Compound  Case  Theory  Remark  Result
tetragonal (P42/nmc) Hf0.5Zr0.5O2 with uncompensated O vacancies on 3.12% of the O sites  0 GPa, Hf16Zr16O62 quasirandom supercell, single configuration  DFT-LDA  the same calculation in r2SCAN+rVV10 missed its lab check  mean static permittivity (at fixed strain) 47.7; lowest principal static permittivity (at fixed strain) 19.6; middle principal static permittivity (at fixed strain) 60.9; highest principal static permittivity (at fixed strain) 62.4
(Ba, Ta)-codoped t-ZrO2 (P42/nmc) with dopants on 3.12% and 6.25% of cation sites, respectively  0 GPa, Zr29Ta2BaO64 quasirandom supercell, single configuration  DFT (PBEsol)  the same calculation in r2SCAN+rVV10 missed its lab check; the tetragonal cell is distorted, and is tetragonal only on average  mean static permittivity (at fixed strain) 43.9; lowest principal static permittivity (at fixed strain) 23.1; middle principal static permittivity (at fixed strain) 51.2; highest principal static permittivity (at fixed strain) 57.4
tetragonal (P42/nmc) ZrO2 with La on 12.5% of the cation sites and compensating vacancies on 3.12% of the O sites, with the dopants clustered on neighbouring sites  no applied stress or strain, modeled with a Zr28La4O62 cell  r2SCAN meta-GGA  the same calculation in r2SCAN+rVV10 missed its lab check; the tetragonal cell is distorted, and is tetragonal only on average  mean static permittivity (at fixed strain) 35.4; lowest principal static permittivity (at fixed strain) 25.5; middle principal static permittivity (at fixed strain) 35.1; highest principal static permittivity (at fixed strain) 45.6
rutile-structured TiO2  (110) film strained 50% of the way to the lattice of MoO2, space group Imma, the ideal rutile cell's axes a ≤ b, single domain at 0 K and fixed strain  r²SCAN+rVV10 with PBEsol's Born charges and ε∞  this method missed its lab check; undoped rutile TiO2 comes out much too soft  mean static permittivity 116; static permittivity normal to the film 101; static permittivity along a 95.9; static permittivity along b 95.9; static permittivity along c 157
o-ZrO2 (Pca2₁, polar)  (111) thin film under +1% biaxial strain  r²SCAN+rVV10  not checked against measurements  mean static permittivity (at fixed strain) 26.1; static permittivity normal to the film (at fixed strain) 25.5; mean optical permittivity 5.06; static permittivity along the long axis a (at fixed strain) 22.0; static permittivity along b (at fixed strain) 28.3; static permittivity along the polar axis c (at fixed strain) 28.1
polar orthorhombic (Pca21) HfO2 with Sr on 3.12% of the cation sites and compensating vacancies on 1.56% of the O sites  (001) thin film under +3% biaxial strain, one quasirandom Hf31SrO63 supercell  DFT-LDA  not checked against measurements  mean static permittivity (at fixed strain) 25.1; static permittivity normal to the film (at fixed strain) 25.2; mean optical permittivity 5.09; static permittivity along the long axis a (at fixed strain) 21.4; static permittivity along b (at fixed strain) 28.6; static permittivity along the polar axis c (at fixed strain) 25.2
polar orthorhombic HfO2 with Sn substituting for 18.8% of the cations  0 GPa, Hf26Sn6O64 quasirandom supercell, single configuration  r2SCAN meta-GGA  -  mean static permittivity (at fixed strain) 22.2; static permittivity along the long axis a (at fixed strain) 18.1; static permittivity along b (at fixed strain) 23.4; static permittivity along the polar axis c (at fixed strain) 25.2
polar orthorhombic (Pca21) Hf0.5Zr0.5O2 with Sr on 3.12% of the cation sites and compensating vacancies on 1.56% of the O sites  (001) film at -3% biaxial strain, one quasi-random Zr16Hf15SrO63 cell  DFT-LDA  not checked against measurements  mean static permittivity (at fixed strain) 21.6; static permittivity normal to the film (at fixed strain) 24.4; mean optical permittivity 5.30; static permittivity along the long axis a (at fixed strain) 18.5; static permittivity along b (at fixed strain) 21.9; static permittivity along the polar axis c (at fixed strain) 24.4
m-ZrO2 (space group P21/c) with substitutional La at 6.25% and Ti at 3.12% of cation sites plus charge-compensating vacancies at 1.56% of O sites  0 GPa, Zr29La2TiO63 quasirandom supercell, single configuration  DFT (PBEsol)  -  mean static permittivity (at fixed strain) 21.7; lowest principal static permittivity (at fixed strain) 18.4; middle principal static permittivity (at fixed strain) 22.2; highest principal static permittivity (at fixed strain) 24.3
anatase TiO2  (112) film at -3% biaxial strain, space group C2/c, the ideal anatase cell's axes a ≤ b, single domain at 0 K and fixed strain  r²SCAN+rVV10 with PBEsol's Born charges and ε∞  this method missed its lab check  mean static permittivity 43.0; static permittivity normal to the film 57.1; static permittivity along a 51.1; static permittivity along b 51.1; static permittivity along c 26.9
polar orthorhombic HfO2 with Sn substituting for 6.25% of the cations  0 GPa, Hf30Sn2O64 quasirandom supercell, single configuration  HSE06 hybrid DFT  -  mean static permittivity (at fixed strain) 21.1; static permittivity along the long axis a (at fixed strain) 18.1; static permittivity along b (at fixed strain) 22.6; static permittivity along the polar axis c (at fixed strain) 22.6
monoclinic HfO2, space group P21/c, doped with gadolinium (6.25% of cation sites) and containing 1.56% compensating oxygen vacancies  epitaxially strained to the (001) plane of the polar phase at -3% biaxial strain, in its own lowest-energy orientation, single Hf30Gd2O63 SQS  r²SCAN+rVV10  not checked against measurements  mean static permittivity (at fixed strain) 16.3; static permittivity normal to the film (at fixed strain, with its long axis along the film's normal and its twofold axis in the film's plane) 14.4; mean optical permittivity 4.57; lowest principal static permittivity (at fixed strain) 14.1; middle principal static permittivity (at fixed strain) 16.9; highest principal static permittivity (at fixed strain) 17.8
polar orthorhombic (Pca21) ZrO2 with Sm on 6.25% of the cation sites and compensating vacancies on 1.56% of the O sites  0 GPa, Zr30Sm2O63 quasirandom supercell, single configuration  r²SCAN+rVV10  -  mean static permittivity (at fixed strain) 25.7; static permittivity along the long axis a (at fixed strain) 21.5; static permittivity along b (at fixed strain) 26.8; static permittivity along the polar axis c (at fixed strain) 28.7
monoclinic (P21/c) HfO2 with Er on 18.8% of the cation sites and compensating vacancies on 4.69% of the O sites  stress-free, one quasi-random Hf26Er6O61 cell  r²SCAN+rVV10  -  mean static permittivity (at fixed strain) 16.5; lowest principal static permittivity (at fixed strain) 14.7; middle principal static permittivity (at fixed strain) 17.0; highest principal static permittivity (at fixed strain) 17.9
polar orthorhombic (Pca21) ZrO2 with Sr on 3.12% of the cation sites and compensating vacancies on 1.56% of the O sites  (001) film at -2% biaxial strain, one quasi-random Zr31SrO63 cell  DFT-LDA  not checked against measurements  mean static permittivity (at fixed strain) 23.6; static permittivity normal to the film (at fixed strain) 26.7; mean optical permittivity 5.44; static permittivity along the long axis a (at fixed strain) 20.0; static permittivity along b (at fixed strain) 24.0; static permittivity along the polar axis c (at fixed strain) 26.7
Ce-substituted rutile TiO2 (4 Ce_Ti per 8-f.u. cell)  one quasi-random cell, stress-free, space group P1, the ideal rutile cell's axes a ≤ b, single domain at 0 K and fixed strain  DFT (PBEsol)  the same calculation in r2SCAN+rVV10 missed its lab check; the rutile cell is partly reconstructed; the cell is polar, so this may be a frozen ferroelectric's response; undoped rutile TiO2 comes out much too soft  mean static permittivity 35.9; static permittivity along a 33.2; static permittivity along b 33.9; static permittivity along c 40.5
Hf0.5Zr0.5O2:(Gd,F) in the polar Pca2₁ phase, 6.25% cation-site Gd and 3.12% anion-site F  0 GPa, Hf15Zr15Gd2O62F2 quasirandom supercell, single configuration  r²SCAN+rVV10  -  mean static permittivity (at fixed strain) 22.6; static permittivity along the long axis a (at fixed strain) 19.7; static permittivity along b (at fixed strain) 24.1; static permittivity along the polar axis c (at fixed strain) 24.1
Zn-doped tetragonal (P42/nmc) Hf0.5Zr0.5O2 with Zn on 3.12% of cation sites and compensating vacancies on 1.56% of O sites  epitaxially strained to the (001) plane of the polar phase at +2% biaxial strain, in its own lowest-energy orientation, single Zr16Hf15ZnO63 SQS  r²SCAN+rVV10  this method missed its lab check; the tetragonal cell is distorted, and is tetragonal only on average; linear only in small fields; functionals disagree widely  mean static permittivity (at fixed strain) 81.7; static permittivity normal to the film (at fixed strain, with its fourfold axis in the film's plane) 63.6; lowest principal static permittivity (at fixed strain) 18.9; middle principal static permittivity (at fixed strain) 59.6; highest principal static permittivity (at fixed strain) 166.7
NaTaO3 crystallized in a perovskite lattice  (001) film at +3% biaxial strain, space group Cc, pseudocubic axes a ≤ b, single domain at 0 K and fixed strain  r²SCAN+rVV10 with PBEsol's Born charges and ε∞  this method missed its lab check; the cell is polar, so this may be a frozen ferroelectric's response; the soft mode is very sensitive to the pseudopotentials  mean static permittivity 61.3; static permittivity normal to the film 48.3; static permittivity along a 65.3; static permittivity along b 70.3; static permittivity along c 48.3
Ga-doped tetragonal (P42/nmc) Hf0.5Zr0.5O2 with Ga on 6.25% of cation sites and compensating vacancies on 1.56% of O sites  epitaxially strained to the (001) plane of the polar phase at -2% biaxial strain, in its own lowest-energy orientation, single Hf15Zr15Ga2O63 SQS  DFT (PBEsol)  the same calculation in r2SCAN+rVV10 missed its lab check; the tetragonal cell is distorted, and is tetragonal only on average  mean static permittivity (at fixed strain) 34.3; static permittivity normal to the film (at fixed strain, with its fourfold axis along the film's normal) 20.2; lowest principal static permittivity (at fixed strain) 20.1; middle principal static permittivity (at fixed strain) 35.8; highest principal static permittivity (at fixed strain) 47.1
(Y, Nb)-codoped t-HfO2 (P42/nmc) with dopants on 6.25% and 6.25% of cation sites, respectively  0 GPa, Hf28Y2Nb2O64 quasirandom supercell, single configuration  r2SCAN meta-GGA  the same calculation in r2SCAN+rVV10 missed its lab check; the tetragonal cell is distorted, and is tetragonal only on average; the cell is held, and may deform if free  mean static permittivity (at fixed strain) 44.3; lowest principal static permittivity (at fixed strain) 20.2; middle principal static permittivity (at fixed strain) 49.2; highest principal static permittivity (at fixed strain) 63.5
tetragonal (P42/nmc) ZrO2 with Se on 1.56% of the anion sites  stress-free, Zr32O63Se cell  r2SCAN meta-GGA  the same calculation in r2SCAN+rVV10 missed its lab check; the tetragonal cell is distorted, and is tetragonal only on average; the cell is held, and may deform if free; linear only in small fields; functionals disagree widely  mean static permittivity (at fixed strain) 68.2; lowest principal static permittivity (at fixed strain) 19.1; middle principal static permittivity (at fixed strain) 79.9; highest principal static permittivity (at fixed strain) 105.6
monoclinic (P21/c) HfO2 with Al on 12.5% of the cation sites and compensating vacancies on 3.12% of the O sites, with the dopants clustered on neighbouring sites  no applied stress or strain, modeled with a Hf28Al4O62 cell  HSE06 hybrid DFT  -  mean static permittivity (at fixed strain) 17.0; lowest principal static permittivity (at fixed strain) 14.9; middle principal static permittivity (at fixed strain) 16.4; highest principal static permittivity (at fixed strain) 19.5
(Y, Nb)-codoped t-HfO2 (P42/nmc) with dopants on 6.25% and 6.25% of cation sites, respectively  epitaxially strained to the (001) plane of the polar phase at -2% biaxial strain, in its own lowest-energy orientation, single Hf28Y2Nb2O64 SQS  r²SCAN+rVV10  this method missed its lab check; the tetragonal cell is distorted, and is tetragonal only on average  mean static permittivity (at fixed strain) 35.6; static permittivity normal to the film (at fixed strain, with its fourfold axis along the film's normal) 18.5; lowest principal static permittivity (at fixed strain) 18.3; middle principal static permittivity (at fixed strain) 33.4; highest principal static permittivity (at fixed strain) 55.2